Simulation summary

HSE run on Nb4MnTi15Hf4N24 (I4mm) finished: largest atomic spin magnetic moment = 4.102 μ_B
MS2 run on ordered AlAs0.375Sb0.625 (Pm), Bi incorporated on the Sb sublattice (site 2 of 4), 1 in 20 (remark: doubtful: it includes the strain energy of another functional's geometry) finished: energy of substitution = 0.65 eV